Calculations on the (010) surface of ZnVP2O7 (P21/c) (ending in Zn over V) with r2SCAN+U yield a computed E_gap at the surface of 1.31 eV.

With DFT-r2SCAN, we obtain for the (001) face of tetragonal intermetallic VRhZn (P4/nmm) (top layer Zn, then Rh) a work function φ of 3.2 eV.

With DFT-r2SCAN, we obtain for the fluorine–oxygen complex (FN–ON) in wurtzite gallium mononitride (P63mc) an Eb for (F_{N}–O_{N})^3+ formed from F_{N}^2+ + O_{N}^+ (energy cost of separating the pair) of -0.88 eV and an Eb for (F_{N}–O_{N})^+ formed from F_{N}^0 + O_{N}^+ (energy cost of separating the pair) of 0.41 eV.

Calculations on the (001) surface of BaRh2Si9 (C2/c) (ending in Si over 2 Si, from the bulk band edges) with DFT-HSE06 yield an E_vac − E_VBM of 4.5 eV.

With DFT-HSE06, we obtain for the gallium–gallium complex (GaSn–GaSn) in rutile tin(IV) oxide (P42/mnm) a net spin moment at charge 0 of 2 μB, a net spin moment at charge -1 of 1 μB and a net spin moment at charge -2 of 0 μB.

With r2SCAN+rVV10, we obtain for a self-trapped hole (STH) in monoclinic Cd2ZnTe3 (cadmium zinc telluride) (Cc) (remark: no self-trapped carrier was found) a trapping energy of 0.00 eV.

With DFT-r2SCAN, we obtain for the (010) face of orthorhombic lanthanum polyphosphate (C2221) (top layer 2 O, then 2 P) a surface energy σ of 0.7 J/m².

Calculations on the (11-1) face of β-dizinc pyrophosphate (C2/m) (top layer a half-occupied layer of O, then a half-occupied layer of O and P) with DFT-r2SCAN yield an occupied surface-state energy referenced to the valence band top of 0.83 eV, an onset of empty surface states below the bulk CB edge of 0.25 eV and an azimuthally averaged tensile surface stress of 2.2 N/m.

Calculations on a nitrogen-on-oxygen substitution (NO) in rhombohedral NaSn2(PO4)3 (R-3c) (Wyck. 36f, x/a = 0.02, y/b = 0.21, z/c = 0.19) with DFT-HSE06 yield a (0/+) defect level above the top of the valence band of 1.19 eV, a (0/+) defect level below the bottom of the conduction band of 4.17 eV, a (-/0) defect level above the top of the valence band of 2.67 eV and a (-/0) defect level below the bottom of the conduction band of 2.69 eV.

Calculations on the (001) surface of LaIr2Si2 (I4/mmm) (ending in La over Si and, on the other side, ending in Si over 2 Ir) with DFT-r2SCAN yield an averaged surface energy E_surf of 1.40 J/m² and an average of the principal surface stresses (mean of both faces, tension positive) of 1.0 N/m.

With DFT-r2SCAN, we obtain for the (110) surface of Ag2BeSiS4 (I-4) (ending in half a plane of AgBe over S) an outward relaxation of surface Ag atoms relative to the slab center of -0.60 Å and an outward relaxation of surface Be atoms relative to the slab center of -0.98 Å.

Calculations on S on Sb's site in CdAl4Sb4S (R3m) (site 3a at 0 0 0.95, in the growth that favours it most) with r2SCAN+rVV10 with HSE06 band edges (remark: further charges may be stable) yield a formation energy with the Fermi level at midgap of 1.01 eV.

With DFT-r2SCAN, we obtain for the (100) face of cubic intermetallic MnCu3 (Pm-3m) (top layer MnCu, then 2 Cu) a work function φ of 4.0 eV.

With r2SCAN+rVV10, we obtain for the (10-17) face of rhombohedral As2Te2S (R-3m) (top layer Te, then As, from the bulk band edges) a conduction band minimum below the vacuum level of 4.4 eV.

With r2SCAN with HSE06 band edges, we obtain for the hydrogen interstitial (H_{i}) in triclinic Pb2B2O5 (P1) (under the most favorable growth conditions for the defect) a defect formation energy at the valence band maximum (q = +1) of -1.55 eV and a defect formation energy at the valence band maximum (q = -1) of 4.17 eV.

With r2SCAN with HSE06 band edges, we obtain for antisite zinc on the arsenic sublattice (ZnAs) in trigonal CaZn2As2 (calcium zinc arsenide) (P-3m1) a number of unpaired spins in charge state +1 of 0.00, a number of unpaired spins in charge state 0 of 1, a number of unpaired spins in charge state -2 of 1 and a number of unpaired spins in charge state -3 of 0.00.

Calculations on S on P's site in MgP4 (P21/c) (site 4e at 0.25 0.21 0.75) with r2SCAN with HSE06 band edges yield a number of unpaired spins in charge state +1 of 0.00, a number of unpaired spins in charge state 0 of 1 and a number of unpaired spins in charge state -1 of 0.00.

With r2SCAN+U, we obtain for a chemically disordered alloy of Gd0.75Dy0.25VO3 (Pnma) a V/N of 11 Å^3/atom.

With r2SCAN with HSE06 band edges, we obtain for a fluorine-on-oxygen substitution (FO) in trigonal Fr3Lu(PO4)2 (P-3m1) (defect at 2d (1/3, 2/3, 0.87), optimal synthesis conditions for its formation) a defect formation energy at the valence band maximum (q = +1) of -2.53 eV, a defect formation energy at the valence band maximum (q = 0) of 2.04 eV and a defect formation energy at the valence band maximum (q = -1) of 5.80 eV.

With r2SCAN with HSE06 band edges, we obtain for an arsenic-on-selenium substitution (AsSe) in monoclinic FeSbSe (P21/c) (under the most favorable growth conditions for the defect) (remark: Its formation energy is below zero at every Fermi level, so either the crystal takes up this defect in bulk, or a competing phase that would limit it isn't listed) a defect formation energy at the valence band maximum (q = 0) of -0.22 eV and a defect formation energy at the valence band maximum (q = -1) of 0.52 eV.

With DFT-r2SCAN, we obtain for a neutral missing tantalum atom (VTa) in Ta3AlC2 MAX phase (Wyckoff 4f, x = 1/3, y = 2/3, z = 0.13, tantalum-rich growth) a formation energy of the unrelaxed defect of 4.56 eV and a net magnetic moment change Δμ of 0.0 μB.

With DFT-HSE06, we obtain for Ti vacancy in MgTi2O2(PO4)2 (P21/c) a (2-/-) defect level above the top of the valence band of 2.55 eV, a (2-/-) defect level below the bottom of the conduction band of 2.52 eV, a (4-/2-) defect level above the top of the valence band of 3.07 eV and a (4-/2-) defect level below the bottom of the conduction band of 1.99 eV.

Calculations on antisite oxygen on the iodine sublattice (OI) in orthorhombic Ra2B5O9I (Pnn2) (Wyckoff site 2a, (x, y, z) = (0, 0, 0.64), atomic chemical potentials minimizing the defect formation energy) with r2SCAN with HSE06 band edges yield a formation energy with the Fermi level at midgap of 0.75 eV.

Calculations on a neutral missing tellurium atom (VTe) in rhombohedral CdZnTe2 (cadmium zinc telluride) (R3m) (Wyckoff 3a, (x, y, z) = (0, 0, 0.62), Te-rich chemical potentials) with r2SCAN+rVV10 yield a formation energy of the unrelaxed defect of 3.83 eV and a net magnetic moment change Δμ of 0.0 μB.

Calculations on orthorhombic C2H2AgN7O4 (P212121) with r2SCAN+rVV10 yield a layer thickness d (between outermost atomic centres) of 7.12 Å, a layer-to-layer distance in the crystal of 7.46 Å and a shortest interlayer contact of 2.26 Å.

Calculations on the (101) face of triclinic Pb2(HF2)(PF6)F2 (P-1) (top layer Pb, then F, from the bulk band edges) with r2SCAN+rVV10 yield an E_vac − E_VBM of 7.6 eV.

With DFT-r2SCAN, we obtain for the (11-20) face of rhombohedral intermetallic Sc4Pd2CuGa (R-3m) (top layer Sc4Pd2CuGa, then Sc4Pd2CuGa) a work function φ of 3.7 eV.

Calculations on the (210) surface of TaRhGe (Pnma) (ending in Ge over Ta) with DFT-r2SCAN yield an outward relaxation of surface Ge atoms relative to the slab center of 0.11 Å.

With r2SCAN+rVV10, we obtain for the (10-1) surface of Ca2GaGeP (P21/m) (ending in Ge over Ca) an outward relaxation of surface Ge atoms relative to the slab center of -0.42 Å.

Calculations on the (100) face of orthorhombic TiMnSi2 (titanium manganese silicide) (Pbam) (top layer Ti3Si2, then 2 Si) with DFT-r2SCAN yield an on-site magnetic moment μ of the outermost Mn atoms of 3.09 μB.

Calculations on a terbium-on-magnesium substitution (TbMg) in wadsleyite (dimagnesium silicate) (atomic position 4e: 0, 0.25, 0.03) with r2SCAN with HSE06 band edges (remark: further charges may be stable) yield a number of unpaired spins in the +1 charge state (4f electrons not counted) of 0.00 and a number of unpaired spins in the 0 charge state (4f electrons not counted) of 1.

With DFT-r2SCAN, we obtain for the (010) face of orthorhombic Ti3CuO (titanium copper oxide) (Cmcm) (top layer Ti, then 2 O and, on the other side, top layer 2 Ti, then 2 Cu) an averaged surface energy E_surf of 2.35 J/m² and an average of the principal surface stresses (mean of both faces, tension positive) of 2.4 N/m.